First-principles data

When an In atom (neighbours O at 2.06, 2.07, 2.12, 2.19 and 2.19 Å; nearest metal Ga at 2.90 Å; 4.53 Å from the defect) at an O vacancy (charge +1; the missing O was bonded to 2 In and 1 Ga; nearest metals Ga at 1.7 Å, In at 2.0 Å, In at 2.3 Å, Ga at 3.3 Å and Zn at 3.8 Å) in amorphous InGaZnO4 of low density (4.75 g/cm³) is calculated with HSE06 on r2SCAN geometries (remark: not checked against measurements; a learned potential made the glass; this method's Ga and In couplings were 30 to 70% too small in two measured radicals; the isotropic part lacks core polarization; this form is never the stable one in HSE06), the isotropic ¹¹⁵In hyperfine coupling is 54.0 MHz, the principal ¹¹⁵In hyperfine value (smallest in size) is 52.4 MHz, the principal ¹¹⁵In hyperfine value (middle in size) is 52.5 MHz and the principal ¹¹⁵In hyperfine value (largest in size) is 57.1 MHz. When an In atom (neighbours O at 2.11, 2.19, 2.19, 2.26, 2.29 and 2.35 Å; nearest metal Ga at 3.12 Å; 4.2 Å from the defect) at an O vacancy holding one H (charge 0; as H on metal; the missing O was bonded to 1 In and 2 Ga; nearest metals In at 1.7 Å, Ga at 1.8 Å, In at 2.7 Å, Ga at 2.8 Å and Ga at 3.3 Å) in amorphous In-Ga-Zn oxide (In:Ga:Zn = 1:2:1) is calculated with HSE06 on r2SCAN geometries (remark: not checked against measurements; a learned potential made the glass; it may ionize in a larger cell; this method's Ga and In couplings were 30 to 70% too small in two measured radicals; the isotropic part lacks core polarization; this form is never the stable one in HSE06), the isotropic ¹¹⁵In hyperfine coupling is 136 MHz, the principal ¹¹⁵In hyperfine value (smallest in size) is 133 MHz, the principal ¹¹⁵In hyperfine value (middle in size) is 134 MHz and the principal ¹¹⁵In hyperfine value (largest in size) is 142 MHz. When an In atom (neighbours O at 2.14, 2.16, 2.18, 2.30, 2.39 and 2.54 Å; nearest metal In at 3.04 Å; 4.88 Å from the defect) at an O vacancy (charge +1; the missing O was bonded to 3 In and 1 Ga; nearest metals In at 2.0 Å, In at 2.2 Å, In at 2.3 Å, Ga at 2.9 Å and Zn at 3.2 Å) in amorphous In-Ga-Zn oxide (In:Ga:Zn = 3:1:2) is calculated with r2SCAN (remark: not checked against measurements; a learned potential made the glass; this method's Ga and In couplings were 30 to 70% too small in two measured radicals; the isotropic part lacks core polarization; this form is never the stable one in HSE06), the isotropic ¹¹⁵In hyperfine coupling is 60.4 MHz, the principal ¹¹⁵In hyperfine value (smallest in size) is 60.0 MHz, the principal ¹¹⁵In hyperfine value (middle in size) is 60.4 MHz and the principal ¹¹⁵In hyperfine value (largest in size) is 60.8 MHz.